Simulation summary

When BaGaBi$_{2}$ (Cmcm) is calculated with r2SCAN, the density is 7.43 g/cm^3, the E$_{hull}$ (compound itself excluded from the hull) is 115 meV/atom, the cohesive energy (E$_{coh}$) is 2.88 eV/atom and the density of states at the Fermi energy is 0.59 per eV per atom.